SiBiS3 (P-31m, no. 162); HSE06+D3; lowest zone-centre optic mode frequency (negative when imaginary): 27.57 cm^-1
Sr2Li2SiGe (P4mm, no. 99); MACE-MPA-0 (machine-learned potential); lowest zone-centre optic mode frequency (negative when imaginary): 78.70 cm^-1
KF2 (potassium fluoride) (I4/mmm, no. 139); PET-OMat-S (machine-learned potential); lowest zone-centre optic mode frequency (negative when imaginary): 79.86 cm^-1
Cd4HgZnS6 (cadmium mercury zinc sulfide) (P3m1, no. 156); MACE-MPA-0 (machine-learned potential); lowest zone-centre optic mode frequency (negative when imaginary): 21.81 cm^-1
YTaSb (yttrium tantalum antimonide) (P4/nmm, no. 129); PET-MAD-S 1.6 (machine-learned potential); lowest zone-centre optic mode frequency (negative when imaginary): 79.46 cm^-1
CsAgAsCl6 (C2), +1% uniaxial strain along [001]; PBEsol; lowest zone-centre optic mode frequency (negative when imaginary): 26.40 cm^-1
FeB (Cmcm), +1.2% biaxial strain in the (001) plane; r²SCAN; lowest zone-centre optic mode frequency (negative when imaginary): 238.5 cm^-1
Ga4Al3NP6 (R3m, no. 160); SevenNet-0 (machine-learned potential); lowest zone-centre optic mode frequency (negative when imaginary): 40.56 cm^-1